Simulation summary

Compound	System	Functional	Remark	Result
reaction Sc(MeCp)3* → Sc(cyclo[C(CH2)CHCHCHCH])(MeCp)2* + H* on Al/Sc-terminated Al3Sc(111) precovered with 6.9 H per nm²	simulation cell of 2.03 nm² in the surface plane	optB88-vdW//rev-vdW-DF2	the same calculation in rev-vdW-DF2 missed its lab check on clean surfaces' barriers; the surface itself rearranges; the barrier may be too high, as the path starts above the reactants' lowest state; the search may have missed a lower arrangement of the layer	activation energy from the adsorbed reactant 1.38 eV
the reaction Ni(CH3NC(CH3)NCH2)(Me-amd)* → Ni(Me-amd)* + CH3NC(CH3)NCH2* on Ni/Si-terminated NiSi(010) (axes b < a < c)	Me-amd: N,N'-dimethylacetamidinate	r2SCAN+rVV10//rev-vdW-DF2	the same calculation in rev-vdW-DF2 missed its lab check; the surface itself rearranges; the path may rise further; only an estimate, as no saddle converged; the top lies below the separated reactants or products	activation energy from the adsorbed reactant -0.01 eV
loss of one H atom from adsorbed (CH3)2NNH2 to the Rh(111) surface, leaving CH3N(CH2)NH2* and H*, at a CO precoverage of 9.9 per nm²	simulation cell of 1.01 nm² in the surface plane	r2SCAN+rVV10//rev-vdW-DF2	the same calculation in rev-vdW-DF2 missed its lab check on clean surfaces' barriers; the layer rearranges into a higher form than its reference, and a lower one may exist; the slab's lower magnetic state isn't used	activation energy from the adsorbed reactant 0.85 eV; coverage-induced shift of the transition-state energy from its clean-surface value, both relative to the gas phase 0.02 eV
SiH3N(C(CH3)(NCH3))(CH3)(ads) → SiH2N(C(CH3)(NCH3))(CH3)(ads) + H(ads) on ScSi(010) with Sc/Si termination (axes c < a < b)	-	RPBE//rev-vdW-DF2	it probably has a faster way to split	activation energy from the adsorbed reactant 0.31 eV; apparent activation energy relative to the gas-phase reactant -0.56 eV
the reaction CH3CC* → CH2CC* + H* on Al/Ru-terminated RuAl(110)	-	RPBE//rev-vdW-DF2	-	activation energy from the adsorbed reactant 0.82 eV
SiH3–H bond-breaking step SiH4* → SiH3* + H* on Si-terminated CoSi2(111) with 3.4 acac nm⁻² preadsorbed	1.49 nm² cell, acac: acetylacetonate	r2SCAN+rVV10//rev-vdW-DF2	the same calculation in rev-vdW-DF2 missed its lab check on clean surfaces' barriers; the surface itself rearranges; the layer rearranges into a lower form than its reference; the layer has a lower arrangement that the search missed; counts from the reactant's rearranged layer; the top may be too high, as its layer is in a higher form than the reactant's	activation energy from the adsorbed reactant 2.20 eV
the reaction Ru(C2H5)Cp(CO)2* → RuCp(CO)2* + C2H5* on Ru(10-15) precovered with 8.9 CO per nm²	1.69 nm² cell	optB88-vdW//rev-vdW-DF2	the same calculation in rev-vdW-DF2 missed its lab check on clean surfaces' barriers; the barrier may be far too high, as the path may not begin at the reactant's lowest pose	activation energy from the adsorbed reactant 0.87 eV
reaction Ni(iPr-dad)2* → Ni(CH3CH(CH3)NCHCHNC(CH3)CH3)(iPr-dad)* + H* on Al/Ni-terminated NiAl(110) precovered with 0.6 iPr-dad per nm²	1.64 nm² cell, iPr-dad: 1,4-diisopropyl-1,4-diazabutadiene	r2SCAN+rVV10//rev-vdW-DF2	the same calculation in rev-vdW-DF2 missed its lab check on clean surfaces' barriers	activation energy from the adsorbed reactant 0.51 eV; coverage-induced shift of the transition-state energy from its clean-surface value, both relative to the gas phase 0.23 eV
hydrogen transfer from cyclo[CH2CH2CH2CH2CH2]* to the mixed Mo–Si-terminated tetragonal MoSi2(110) surface, giving cyclo[CH2CH2CH2CH2CH]* + H*	-	optB88-vdW//rev-vdW-DF2	the same calculation in rev-vdW-DF2 missed its lab check	activation energy from the adsorbed reactant 1.05 eV; apparent activation energy relative to the gas-phase reactant 0.35 eV
reaction Al(CH3)2ClF* → Al(CH3)ClF* + CH3* on Al-terminated D0₂₃-ZrAl3(110)	-	optB88-vdW//rev-vdW-DF2	the same calculation in rev-vdW-DF2 missed its lab check	activation energy from the adsorbed reactant 0.95 eV
the reaction CH3OH* → CH3O* + H* on Ir(211) precovered with 9.1 CO per nm²	1.09 nm² cell	rev-vdW-DF2	this method missed its lab check on clean surfaces' barriers	activation energy from the adsorbed reactant 0.80 eV; E_a,rev (from separately adsorbed products) 0.36 eV; coverage-induced shift of the transition-state energy from its clean-surface value, both relative to the gas phase 0.53 eV
Ti(CH3)2(ads) → Ti(CH3)(ads) + CH3(ads) on mixed-terminated (Si/Ti) Ti5Si3(0001)	-	optB88-vdW//rev-vdW-DF2	the same calculation in rev-vdW-DF2 missed its lab check; the program warned about an electronic state	activation energy from the adsorbed reactant 0.62 eV
reaction SiF3* → SiF2* + F* on Si-terminated ZrSi2(021) (axes c < a < b)	-	RPBE//rev-vdW-DF2	the barrier may be too low, as DFT didn't follow the whole path	activation energy from the adsorbed reactant 1.08 eV
dissociation of adsorbed Ti(CH3)Cl3 into adsorbed Ti(CH3)Cl2 and Cl on the Si-terminated (111) surface of C54-phase TiSi2 with 8.8 preadsorbed Si atoms per nm²	simulation cell of 1.36 nm² in the surface plane	optB88-vdW//rev-vdW-DF2	the same calculation in rev-vdW-DF2 missed its lab check on clean surfaces' barriers	activation energy from the adsorbed reactant 0.43 eV; apparent activation energy relative to the gas-phase reactant -0.18 eV; coverage-induced shift of the transition-state energy from its clean-surface value, both relative to the gas phase 0.16 eV
H-transfer step from adsorbed CH3NCH2 to the Ni(111) surface, CH3NCH2* → CH3NCH* + H*	-	rev-vdW-DF2	this method missed its lab check	activation energy from the adsorbed reactant 0.22 eV; apparent activation energy relative to the gas-phase reactant -1.11 eV
the reaction CO2* → CO* + O* on Hf/N-terminated HfN(100)	-	RPBE//rev-vdW-DF2	-	activation energy from the adsorbed reactant 0.18 eV; apparent activation energy relative to the gas-phase reactant -0.88 eV
dissociation of adsorbed Al(CH3CH(CH2)CH3)F into adsorbed AlF and CH3CH(CH2)CH3 on Al-terminated Ni2Al3(10-11)	-	RPBE//rev-vdW-DF2	-	activation energy from the adsorbed reactant 0.72 eV
elementary step HCN* → CH* + N* over Al/Co-terminated CoAl(110) with 14.3 Al adatoms per nm²	simulation cell of 0.91 nm² in the surface plane	optB88-vdW//rev-vdW-DF2	the same calculation in rev-vdW-DF2 missed its lab check on clean surfaces' barriers	activation energy from the adsorbed reactant 0.87 eV; apparent activation energy relative to the gas-phase reactant -0.92 eV; coverage-induced shift of the transition-state energy from its clean-surface value, both relative to the gas phase -0.30 eV
the reaction Mo((CH3)3CN)2Cl2* → Mo(CH3C(CH2)(CH3)N)((CH3)3CN)Cl2* + H* on Mo(110) precovered with 5.7 CH3 per nm²	1.75 nm² cell	RPBE//rev-vdW-DF2	a ligand has nearly left the adsorbed molecule; the reactant is unbound in this method, so this means little	activation energy from the adsorbed reactant 1.19 eV
Co(CH2CHCH2)(CO)3* → Co(CH2CHCH)(CO)3* + H* on Co/Si-terminated CoSi(100) with 2.6 preadsorbed N(CH3)2 per nm²	simulation cell of 1.56 nm² in the surface plane	optB88-vdW//rev-vdW-DF2	the same calculation in rev-vdW-DF2 missed its lab check on clean surfaces' barriers; an adsorbed state may be short-lived	activation energy from the adsorbed reactant 0.40 eV
the reaction SiH4* → SiH3* + H* on Si-terminated NbSi2(10-12) precovered with 7.8 CH3 per nm²	1.53 nm² cell	optB88-vdW//rev-vdW-DF2	the same calculation in rev-vdW-DF2 missed its lab check on clean surfaces' barriers; the surface itself rearranges; the layer rearranges into a higher form than its reference, and a lower one may exist; may include a further rebuilding of the surface	activation energy from the adsorbed reactant 0.02 eV; E_a,rev (from separately adsorbed products) 0.70 eV; coverage-induced shift of the transition-state energy from its clean-surface value, both relative to the gas phase 0.60 eV
elementary step CH3C(CH2)NC(CH2)NC(CH3)CH3* → CH3C(CH2)NC(CH2)NC(CH2)CH3* + H* on the Al/Cu-terminated η2-CuAl(001) surface, with cell axes ordered b < c < a	-	optB88-vdW//rev-vdW-DF2	the same calculation in rev-vdW-DF2 missed its lab check	activation energy from the adsorbed reactant 1.05 eV